gaseous NbI5, name: niobium pentaiodide
functional: CCSD(T)//ωB97X-D3(BJ)
remark: not checked against measurements; probably a little low, as the bonds to iodine come out too short
vertical EA: 3.15 eV

gaseous Cr(CO)4(PH3), name: tetracarbonyl(phosphine)chromium
functional: B2GP-PLYP-D3(BJ)//ωB97X-D3(BJ)
remark: not checked against measurements; spin-contaminated; this method's vertical and adiabatic electronic energies are in an impossible order, so at least one is poor
vertical EA: 1.61 eV
electron affinity E(optimized neutral) − E(optimized anion): 1.32 eV

gaseous MoF5(SH), name: pentafluoro(sulfanyl)molybdenum
functional: CCSD(T)//ωB97X-D3(BJ)
remark: not checked against measurements; a large triples correction
vertical EA: 3.33 eV
VDE (anion): 4.45 eV